non-polar orthorhombic (Pbcn) HfO2 with Sr on 6.25% of the cation sites and compensating vacancies on 3.12% of the O sites, with the dopants filling adjacent cation planes in turn, normal to the polar phase's c axis, stress-free, Hf30Sr2O62 cell by r2SCAN+rVV10 -> mean Bader charge of Sr 1.61 e, mean Bader charge of Hf 2.72 e, mean Bader charge of O -1.37 e